Computed values

According to r²SCAN, IrRe₄W₃ in P6̄m2 has a mass density of 20.49 g/cm³, a cohesive energy of the solid of 7.56 eV per atom and a D(EF) of 0.93 per eV per atom. At the r²SCAN level, ruthenium diboride in Pmmn shows a mass density of 7.58 g/cm³, a ΔE vs. competing phases of -14 meV/atom, a cohesive energy of the solid of 6.54 eV per atom and a D(EF) of 0.18 per eV per atom. Experiment gives it a density of 7.567 g/cm³ (X-ray). According to GGA-PBEsol, L10 InMg has a mass density of 5.14 g/cm³, a ΔE vs. competing phases of -12 meV/atom and a D(EF) of 0.38 per eV per atom. According to r²SCAN, Sc₂LaBaTlSe₂S₄ in P1̄ has a mass density of 5.10 g/cm³, a ΔE vs. competing phases of 73 meV/atom and a cohesive energy of the solid of 5.00 eV per atom. According to r²SCAN, thallium bismuth diselenide in Fd3̄m has a mass density of 7.94 g/cm³, a ΔE vs. competing phases of 13 meV/atom and a cohesive energy of the solid of 2.85 eV per atom. At the r²SCAN level, Zr2O3 in P42/nmc shows a mass density of 6.79 g/cm³, a ΔE vs. competing phases of 25 meV/atom, a cohesive energy of the solid of 7.35 eV per atom and a D(EF) of 0.16 per eV per atom. According to r²SCAN, scandium monosulphide in P6̄m2 has a mass density of 3.58 g/cm³, a ΔE vs. competing phases of 52 meV/atom, a cohesive energy of the solid of 5.56 eV per atom and a D(EF) of 0.54 per eV per atom. As measured, ScS (Fm-3m) has a density of 3.66 g/cm³ (x-ray). According to r2SCAN+rVV10, BaB₃N₃F₂ in P3̄ has a mass density of 3.66 g/cm³, a ΔE vs. competing phases of 38 meV/atom and a cohesive energy of the solid of 6.43 eV per atom. According to r²SCAN, V₂BiSbO₈ in C2 has a mass density of 6.00 g/cm³, a ΔE vs. competing phases of 31 meV/atom and a cohesive energy of the solid of 5.14 eV per atom. According to r²SCAN, baria in P4/nmm has a mass density of 6.21 g/cm³, a ΔE vs. competing phases of 110 meV/atom and a cohesive energy of the solid of 5.09 eV per atom. In experiments on BaO (Fm-3m), the cohesive energy is 233.3 kcal/mol, or 5.058 eV per atom (experimental atomization energy per formula unit). In experiments on BaO (rock salt, Fm-3m), the density is 5.992 g/cm³ (298 K, X-ray density). According to r2SCAN+rVV10, CsSbTe₄ in P2₁/m has a mass density of 5.71 g/cm³, a ΔE vs. competing phases of 13 meV/atom, a cohesive energy of the solid of 2.69 eV per atom and a D(EF) of 0.03 per eV per atom. According to r²SCAN, ordered Ga₀.₂₅Al₀.₇₅N in Pmn2₁ has a mass density of 4.03 g/cm³, a ΔE vs. competing phases of 2 meV/atom and a cohesive energy of the solid of 5.48 eV per atom.